Calculations on the (0001) facet of beta-Si3N4 (5.9 Å thick layer) with DFT-PBE yield a γ_surf of 2.5 J/m2. Experimentally, Si3N4 (phase not stated) has a mean surface energy of 1.8 J/m² (clean powder).

Calculations on Ga3AsPSb (P1, triclinic) with PET-OMat-S (machine-learned potential) yield a mean atomic volume of 25 Å3/atom.

Calculations on a (0001) film of VSi2 (about 11 Å thick, with Ti for the outermost V) with DFT-PBEsol (remark: doubtful) yield a vacuum work function of 3.7 eV.

With PET-MAD-S 1.6 (machine-learned potential), we obtain for PtPdTe4 (P21/c) (remark: without LO-TO splitting) a maximum zone-center phonon frequency (no LO-TO splitting) of 151 cm⁻¹.

With DFT-PBEsol, we obtain for V_{Zn}× in CdZnGe2O6 (R3, rhombohedral) (supercell size: 40 atoms) an average outward breathing displacement of the defect's nearest neighbours of 0.103 angstrom and a greatest distance moved by any host atom of 0.216 angstrom.

With HSEsol, we obtain for the (010) facet of HfTiO4 (P2_1/m, monoclinic) (3.6 Å thick layer) a calculated band gap of 5.4 eV. Experiment gives HfTiO4 (orthorhombic, Pbcn) an optical gap of 3.42 eV (nanostructure, nanocrystalline sputtered film, allowed indirect transition, optical transmission).

Calculations on TiBiSc2O6 (R3) with DFT-PBE yield a net magnetic moment μ of 0.1 Bohr magnetons per atom.

Calculations on Al substituting for Ga (next to 1 Ga and 3 Se) in InGa3TeSe3 (P3m1) (1 in 12) with PBE+D3(BJ) yield a unit-cell parameter a of 3.917 angstrom, a c of 16.23 angstrom, a mean dopant–neighbour distance over the 4 closest atoms of 2.474 angstrom and a relative change in volume per atom of -0.050 %.

With DFT-r2SCAN, we obtain for Mg_{Zn} (site 2 of 2) in Cd4Zn2SSe5 (P3m1, trigonal) (1 in every 6 substituted) a substitution energy of -1.4 eV.

With optB88-vdW, we obtain for a two-dimensional crystal of Hf2ZrS6 (C2/m, monoclinic) (2-layer-thick film) a hole effective mass mh* harmonically averaged over directions of 0.268 m₀.

Calculations on the (100) facet of PbSi4Ge5 (I-4m2, tetragonal) (6.1 Å thick layer) with AM05 (remark: doubtful: the cells may differ in a second way, such as a distortion that only some of them made, so their differences needn't come from the stated change) yield a near-Fermi-level density of states (DOS, window half-width ≈ 0.2 eV) of 0.279 states/eV per atom.

With DFT-r2SCAN, we obtain for TaVNb2O10 (Cm, monoclinic) an average distance between Ta and its 6 nearest neighbours of 1.975 angstrom and an average distance between V and its 6 nearest neighbours of 1.928 angstrom.